Calculated properties

With DFT (r2SCAN), we obtain for Al5CuRh4 in P4/mmm, no. 123 (under biaxial strain of -2.4% in the (001) plane) an atomic volume of 12.8 Å³ per atom.
With DFT (PBEsol), we obtain for Cs2Ca2H2Cl3F in Cmme (remark: doubtful) a harmonic average of the effective mass of holes over crystal directions of 2.712 mₑ.
Calculations on Zr2N2O in I4/mmm, no. 139 (under biaxial strain of +3% in the (100) plane) with hybrid DFT (HSE06) yield a calculated Eg of 2.97 eV.
With MACE-MPA-0 (machine-learned potential), we obtain for LiIr2AuO6 in R3 an incompressibility of 169 GPa.
With r2SCAN-L, we obtain for AgTaO3 (silver tantalate) in C2/m, no. 12 an electron effective mass of 0.53 mₑ.
With OFR2, we obtain for Rh2Cu3 in R-3m an E_f of 0.05 eV atom⁻¹.
With hybrid DFT (HSE06), we obtain for Ag2HgSiSe2Te2 in Pm a calculated Eg of 0.57 eV.
With hybrid DFT (HSE06), we obtain for zinc metagermanate ilmenite (shear strain of +4.5% between the [1-100] and [0001] directions) an avg. NN distance rNN of 1.890 Å, a minimum first-shell distance around Zn of 1.985 Å and a distance from Zn to its farthest first-shell neighbor of 2.020 Å.